DFT results

- CaGe2O5 [P-1]: DFT-HSE06 calculated least direct gap 4.74 eV
- NaNbO2 [P6_3/mmc]: DFT-HSE06 calculated least direct gap 2.41 eV, calculated band gap with spin-orbit coupling 2.27 eV
- Cd2Nb2O7 [Fd-3m]: DFT-HSE06 calculated least direct gap 4.01 eV, calculated band gap with spin-orbit coupling 3.54 eV
- magnesium pyroborate (Mg2B2O5) [P-1]: DFT-HSE06 calculated least direct gap 7.30 eV